DFT results

(2×1)-reconstructed Si0.5Ge0.5(100) surface with every dimer atom capped by a single H, after adsorbing 6.5 × 10¹⁴ O atoms/cm², removal of one surface atom as SiH(g), 1.23 nm² surface cell by rev-vdW-DF2//r²SCAN+rVV10 (remark: not checked against measurements; a rebuilt layer, which a real surface needn't reach; an upper bound; one random arrangement of the alloy) → lowest-energy removal cost among the sites examined, any ligands taken off the surface 6.06 eV
initially bare Si(100), with buckled dimers (p(2×2)), after adsorbing 6.8 HCl per nm², removal of one surface atom as SiCl3(g), 1.18 nm² cell by r²SCAN+rVV10 (remark: not checked against measurements; a rebuilt layer, which a real surface needn't reach; an upper bound) → lowest-energy removal cost among the sites examined, any ligands taken off the surface 3.10 eV